Simulation summary

r²SCAN gives Li10 Mg4 O9 (P42/nmc, No. 137) a formation energy of -2.28 eV/atom. HSE gives Y2Se3 (Ia-3) a formation energy of -2.14 eV/atom. r2SCAN+rVV10 gives hcp Cd a formation energy of 0.00 eV/atom. Experiment gives Cd (α) a formation enthalpy of -0.14 kcal/mol (298 K, relative to γ-Cd). r²SCAN predicts that CuSi64 (R-3m) has a formation energy of 0.03 eV/atom.